Simulation summary

DFT (r2SCAN) run on Sr-Ni-Al compound SrNiAl4 [Cmcm, no. 63] finished: Re(ε) at 633 nm = -6.4, optical dielectric constant (imaginary part, 633 nm) = 23
DFT (r2SCAN) run on Ba-Mg-Zn-In compound Ba2MgZn4In3 [P-4m2, no. 115] finished: reflectance trough wavelength = 480 nm, reflectivity at the bottom of the spectral dip = 53 %
DFT (r2SCAN) run on Nb-Ag compound Nb3Ag2 [I4/mmm, no. 139] finished: 400–700 nm absorption cross section per volume of a sphere in water in the small-particle limit = 11 μm²/μm³, 700–1350 nm absorption cross section per volume of a sphere in water in the small-particle limit = 4.2 μm²/μm³
DFT (r2SCAN) run on Ni10SnP3 (nickel tin phosphide) [P-3m1, no. 164] finished: formation energy from the elements = -0.42 eV atom⁻¹
DFT (r2SCAN) run on Sr2LaOsO6 (strontium lanthanum osmium oxide) [P21/c, no. 14] finished: avg. Bader vol. (Sr) = 16.9 Å³, avg. Bader vol. (La) = 18.0 Å³, avg. Bader vol. (Os) = 10.8 Å³, avg. Bader vol. (O) = 14.2 Å³
DFT (r2SCAN) run on Ta-Rh-Pt compound Ta5RhPt4 [P4/mmm, no. 123] finished: worst-axis ρ0λ = 13.2 ×10⁻¹⁶ Ω m²
r2SCAN + SOC run on MgTiO3 [P-1] finished: spin splitting ΔEVB = 0.00 meV, spin-splitting parameter α of the valence band = 0.00 eV Å, spin-orbit-induced spin splitting in the conduction band = 0.00 meV, spin-splitting coefficient α for conduction electrons = 0.00 eV Å
DFT (r2SCAN) run on Ca-La-Cu compound Ca2LaCu9 [R-3m, no. 166] finished: 11 component of the elastic stiffness tensor in Voigt notation = 117 GPa, 12 component of the elastic stiffness tensor in Voigt notation = 68.2 GPa, 13 component of the elastic stiffness tensor in Voigt notation = 64.7 GPa, 33 component of the elastic stiffness tensor in Voigt notation = 148 GPa, 44 component of the elastic stiffness tensor in Voigt notation = 33.1 GPa, 14 component of the elastic stiffness tensor in Voigt notation = 4.9 GPa